{"compound": "RhTe6I3", "space_group": "R-3c", "method": "r2SCAN+rVV10", "Bader partial charge averaged over Rh sites [e]": -0.12, "Bader partial charge averaged over Te sites [e]": 0.19, "Bader partial charge averaged over I sites [e]": -0.33}
{"compound": "LiTl2VBr6", "space_group": "P-1", "method": "r2SCAN+U+rVV10", "Bader partial charge averaged over Li sites [e]": 0.90, "Bader partial charge averaged over Tl sites [e]": 0.75, "Bader partial charge averaged over V sites [e]": 1.62, "Bader partial charge averaged over Br sites [e]": -0.67}
{"compound": "BeGeO4Sr", "space_group": "No. 82", "method": "r2SCAN", "Bader partial charge averaged over Sr sites [e]": 1.66, "Bader partial charge averaged over Be sites [e]": 1.76, "Bader partial charge averaged over Ge sites [e]": 2.46, "Bader partial charge averaged over O sites [e]": -1.47}
{"compound": "NaYbS2", "space_group": "R-3m", "method": "r2SCAN", "Bader partial charge averaged over Na sites [e]": 0.87, "Bader partial charge averaged over Yb sites [e]": 1.87, "Bader partial charge averaged over S sites [e]": -1.37}
{"compound": "Li2N4ReY", "space_group": "No. 5", "method": "r2SCAN", "Bader partial charge averaged over Li sites [e]": 0.89, "Bader partial charge averaged over Y sites [e]": 2.06, "Bader partial charge averaged over Re sites [e]": 2.30, "Bader partial charge averaged over N sites [e]": -1.53}
{"compound": "As2CdEu2", "space_group": "No. 36", "method": "r2SCAN+rVV10", "Bader partial charge averaged over Eu sites [e]": 1.33, "Bader partial charge averaged over Cd sites [e]": 0.24, "Bader partial charge averaged over As sites [e]": -1.44}
{"compound": "Bi2CaK2Mg", "space_group": "No. 115", "method": "r2SCAN+rVV10", "Bader partial charge averaged over K sites [e]": 0.75, "Bader partial charge averaged over Ca sites [e]": 1.33, "Bader partial charge averaged over Mg sites [e]": 1.39, "Bader partial charge averaged over Bi sites [e]": -2.12}
{"compound": "Ba2O6PbZr", "space_group": "No. 225", "method": "r2SCAN", "Bader partial charge averaged over Ba sites [e]": 1.60, "Bader partial charge averaged over Pb sites [e]": 2.16, "Bader partial charge averaged over Zr sites [e]": 2.63, "Bader partial charge averaged over O sites [e]": -1.33}
{"compound": "O25PTa9", "space_group": "No. 82", "method": "r2SCAN", "Bader partial charge averaged over Ta sites [e]": 3.07, "Bader partial charge averaged over P sites [e]": 3.90, "Bader partial charge averaged over O sites [e]": -1.26}
{"compound": "Hf2In5Ni2Zr2", "space_group": "No. 10", "method": "r2SCAN", "Bader partial charge averaged over Hf sites [e]": 1.41, "Bader partial charge averaged over Zr sites [e]": 1.28, "Bader partial charge averaged over Ni sites [e]": -1.34, "Bader partial charge averaged over In sites [e]": -0.54}
{"compound": "FeNa2O8RaV2", "space_group": "No. 12", "method": "r2SCAN+U", "Bader partial charge averaged over Na sites [e]": 0.90, "Bader partial charge averaged over Ra sites [e]": 1.67, "Bader partial charge averaged over Fe sites [e]": 1.57, "Bader partial charge averaged over V sites [e]": 2.23, "Bader partial charge averaged over O sites [e]": -1.19}
{"compound": "Cr3Ni12V", "space_group": "No. 123", "method": "r2SCAN", "Bader partial charge averaged over V sites [e]": 1.16, "Bader partial charge averaged over Cr sites [e]": 0.84, "Bader partial charge averaged over Ni sites [e]": -0.31}